Simulation summary

Task: estimate the optB88-vdW result for a neutral native Si interstitial in Mg15Si (P-6m2, No. 187) (simulation box of 48 atoms).
Answer: near-Fermi-level density of states (DOS, window half-width ≈ 0.4 eV) 0.405 states/eV per atom

Q: What does r²SCAN+rVV10 give for Cu-site Hg (site 1 of 2) in enargite-type Cu3SbS4 (1 out of 12)?
A: The near-Fermi-level density of states (DOS, window half-width ≈ 0.4 eV) is 0.331 states/eV per atom.

Task: estimate the HSE result for a neutral Ru-on-Ag antisite in Nb2MoRu4Ag (P4/mmm) (32-atom cell).
Answer: near-Fermi-level density of states (DOS, window half-width ≈ 0.4 eV) 0.592 states/eV per atom

Q: What does HSE give for Ti5Te4 (I4/m, No. 87)?
A: The near-Fermi-level density of states (DOS, window half-width ≈ 0.4 eV) is 0.604 states/eV per atom.

Q: What does HSE give for Bi substituting for Si (next to 2 Co and 2 Ni) in Co3NiSi8 (P4/mmm) (1 in 32)?
A: The near-Fermi-level density of states (DOS, window half-width ≈ 0.4 eV) is 0.203 states/eV per atom.

Q: What does r²SCAN give for a neutral Li vacancy (site 2 of 3) in Tl2Li5 (R-3m, No. 166) (simulation box of 28 atoms)?
A: The near-Fermi-level density of states (DOS, window half-width ≈ 0.4 eV) is 0.352 states/eV per atom.

Q: What does HSE give for Fe-site Mn in Fe2RbTe3 (C2221, No. 20) (1 out of 8) (remark: doubtful: the cells may differ in a second way, such as a distortion that only some of them made, so their differences needn't come from the stated change)?
A: The near-Fermi-level density of states (DOS, window half-width ≈ 0.4 eV) is 0.008 states/eV per atom.

Q: What does rVV10 give for TiCo4Al5 (P4/mmm)?
A: The near-Fermi-level density of states (DOS, window half-width ≈ 0.4 eV) is 0.541 states/eV per atom.

Task: estimate the DFT-LDA result for Si-site Sb (4-fold site) in Pt2PuSi2 (Cmme, No. 67) (1 out of 12) (remark: not the ground state).
Answer: near-Fermi-level density of states (DOS, window half-width ≈ 0.4 eV) 1.803 states/eV per atom, degree of spin polarisation around E_F 72.74 % and net magnetic moment of the simulation cell (spin only) 31.74 μ_B

Q: What does GGA-PBEsol give for L12 Co3Ti (Pm-3m, No. 221)?
A: The near-Fermi-level density of states (DOS, window half-width ≈ 0.4 eV) is 1.366 states/eV per atom, the degree of spin polarisation around E_F is -14.10 % and the maximum local spin moment is 0.269 μ_B.

Q: What does HSE12s give for Mo-site Gd in molybdenum diphosphide (Cmc21, No. 36) (1 out of 12)?
A: The near-Fermi-level density of states (DOS, window half-width ≈ 0.4 eV) is 0.162 states/eV per atom, the degree of spin polarisation around E_F is -6.25 %, the net magnetic moment of the simulation cell (spin only) is 7.6 μ_B and the maximum local spin moment is 7.084 μ_B.

Q: What does HSE give for a neutral Y vacancy (next to 3 S and 3 Se) in Y8CSe3S4 (R-3m, No. 166) (simulation box of 32 atoms)?
A: The near-Fermi-level density of states (DOS, window half-width ≈ 0.4 eV) is 0.292 states/eV per atom.

Task: estimate the GGA-PBEsol result for SnGe2 (I-4m2, No. 119).
Answer: near-Fermi-level density of states (DOS, window half-width ≈ 0.4 eV) 0.084 states/eV per atom

Q: What does DFT-LDA give for CoFeN2 (P-4m2, No. 115)?
A: The near-Fermi-level density of states (DOS, window half-width ≈ 0.4 eV) is 0.603 states/eV per atom and the mixing energy relative to CoN and FeN in the F-43m structure is -21.18 meV per atom.

Q: What does rev-vdW-DF2 give for Ta-site vanadium in TaTi2Si6 (C222, No. 21) (1 out of 4)?
A: The near-Fermi-level density of states (DOS, window half-width ≈ 0.4 eV) is 0.332 states/eV per atom.

Task: estimate the r²SCAN+D3(BJ) result for a neutral Se vacancy (site 3 of 6) in TiHfTaSe6 (P3m1) (36-atom cell).
Answer: near-Fermi-level density of states (DOS, window half-width ≈ 0.4 eV) 0.456 states/eV per atom

Task: estimate the HSE result for a neutral P-on-Sc antisite (15-fold site) in Sc2Ni12P7 (P-6) (42-atom cell).
Answer: near-Fermi-level density of states (DOS, window half-width ≈ 0.4 eV) 0.343 states/eV per atom

Q: What does optPBE-vdW give for Ir-site Pt in Ir2Hf2La (I4/mmm, No. 139) (doped with 25% platinum)?
A: The near-Fermi-level density of states (DOS, window half-width ≈ 0.4 eV) is 0.775 states/eV per atom.

Q: What does r²SCAN-L give for a neutral native P interstitial in Pt2BaP2 (I4/mmm, No. 139) (simulation box of 25 atoms)?
A: The near-Fermi-level density of states (DOS, window half-width ≈ 0.4 eV) is 0.365 states/eV per atom.

Q: What does HSE give for Ga-site Tl (5-fold site) in Ga3In4Sr (P4/mmm, No. 123) (1 out of 12)?
A: The near-Fermi-level density of states (DOS, window half-width ≈ 0.4 eV) is 0.302 states/eV per atom.

Q: What does rev-vdW-DF2 give for a neutral S vacancy (site 7 of 10) in TaMo4S10 (Cm) (30-atom cell)?
A: The near-Fermi-level density of states (DOS, window half-width ≈ 0.4 eV) is 0.222 states/eV per atom.

Task: estimate the r²SCAN+SOC result for BiPd6La (P4/mmm, No. 123).
Answer: near-Fermi-level density of states (DOS, window half-width ≈ 0.4 eV) 0.353 states/eV per atom

Task: estimate the DFT-LDA result for Ti substituting for Zr in Hf2ZrNbN4 (P-6m2) (1 in 4).
Answer: near-Fermi-level density of states (DOS, window half-width ≈ 0.4 eV) 0.357 states/eV per atom

Task: estimate the r²SCAN result for Ga-site Si in GaHf3N2 (P63/mmc, No. 194) (doped with 25% silicon).
Answer: near-Fermi-level density of states (DOS, window half-width ≈ 0.4 eV) 0.306 states/eV per atom

Q: What does HISS give for In substituting for Ag (10-fold site) in SrAg8Ga4 (P-1) (1 in 16)?
A: The near-Fermi-level density of states (DOS, window half-width ≈ 0.4 eV) is 0.246 states/eV per atom.

Task: estimate the HSE12 result for TaRhNi2 (Amm2).
Answer: near-Fermi-level density of states (DOS, window half-width ≈ 0.4 eV) 0.242 states/eV per atom

Q: What does OFR2 give for neutral Nb on the Rh site in RhFeNb6 (Pm-3, No. 200) (simulation box of 32 atoms)?
A: The near-Fermi-level density of states (DOS, window half-width ≈ 0.4 eV) is 0.879 states/eV per atom.

Task: estimate the HSE result for Pd substituting for Ti in rock-salt TiC (Fm-3m) (1 in 16).
Answer: near-Fermi-level density of states (DOS, window half-width ≈ 0.4 eV) 0.092 states/eV per atom

Task: estimate the GGA-PBEsol result for Ir-site Pt in Ir3Sr5O12 (P-62m, No. 189) (1 out of 6).
Answer: near-Fermi-level density of states (DOS, window half-width ≈ 0.4 eV) 0.493 states/eV per atom

Task: estimate the vdW-DF2 result for a neutral Pt vacancy in ZnPt6Sb (Fm-3m, No. 225) (simulation box of 32 atoms).
Answer: near-Fermi-level density of states (DOS, window half-width ≈ 0.4 eV) 0.543 states/eV per atom

Task: estimate the TASK result for PtCo3Sc2 (R-3m, No. 166).
Answer: near-Fermi-level density of states (DOS, window half-width ≈ 0.4 eV) 0.643 states/eV per atom, degree of spin polarisation around E_F -44.91 % and maximum local spin moment 1.626 μ_B

Q: What does r²SCAN give for TaZr2HfSe8 (P2/m, No. 10)?
A: The near-Fermi-level density of states (DOS, window half-width ≈ 0.4 eV) is 0.290 states/eV per atom.